With HSE06 hybrid DFT, we obtain for oxygen vacancy near the a-Al2O3/a-SiO2 interface (site in the amorphous SiO2 film, 1.7 Å off interface 1, CN = 2 (Si)) (remark: one site in one model; a metastable level; not converged with the cell's size; this method missed its lab check; includes rebonding) an E − EV of amorphous Al2O3 for the vertical +1 → +2 transition of 0.66 eV, an ionic relaxation energy in charge state +2 after a vertical transition from charge state +1 of 2.43 eV and a total mass-weighted displacement, +2/+1 of 9.5 amu^½ Å.